According to PET-OMat-S (machine-learned potential), In$_2$Al$_4$NP$_5$ (Cm) (remark: without LO-TO splitting) has a maximum zone-center phonon frequency (no LO-TO splitting) of 510 cm^-1. According to PBEsol, Sc$_2$Nb$_2$AuCu intermetallic (Cm) (-1.5% isotropic strain within the (001) plane) has a maximum first-shell bond length around gold of 3.119 angstrom. At the PBE level, V3Co (Pm-3n) (on the lattice of V3Rh) shows a largest atomic spin magnetic moment of 0.001 μ_B. According to PET-OMAD-S (machine-learned potential), Ag$_9$InGeBi (P3m1) has a mean atomic volume of 18.1 Å³/atom. According to PBEsol, the calcium lead zirconium oxide CaPb$_2$Zr$_3$O$_9$ (P4mm) (-0.5% isotropic strain within the (001) plane) has a strain energy of 0.461 meV/atom and an average in-plane stress (σ$_{xx}$ + σ$_{yy}$)/2 (tensile > 0) of -0.979 GPa. According to LDA, Ag2Cu2PF (P4mm) (at 10 GPa) has a cell length a of 3.696 angstrom, a unit-cell edge length c of 5.552 angstrom, a crystallographic density D$_x$ of 8.600 g/cc and an average distance from each atom to its closest neighbor of 2.267 angstrom. According to PET-MAD-S 1.6 (machine-learned potential), BaMgF$_2$Cl$_2$ (Cm) has a K$_0$ of 42 GPa. At the PBE level, Pr$_2$Ni$_3$Ge$_2$Si$_3$ (Ibam) shows a ΔH$_f$ of -0.71 eV/atom. According to HSEsol, ordered HgSe$_{0.25}$Te$_{0.75}$ (P3m1) has a theoretical bandgap energy of 0.00 eV. At the r2SCAN level, the lanthanum bismuth aluminum oxide LaBiAl$_2$O$_6$ (I-42m) shows an electron effective mass m* of 0.31 m₀. At the CHGNet 0.3.0 (machine-learned potential) level, GeSi$_2$O$_6$ (C2) (-1.5% isotropic strain within the (001) plane) shows a mean atomic volume of 13.5 Å³/atom. At the PBE0 level, ordered Hf$_{0.25}$Zr$_{0.75}$O$_2$ (I-42m) (-2.4% isotropic strain within the (001) plane) shows a theoretical bandgap energy of 6.78 eV.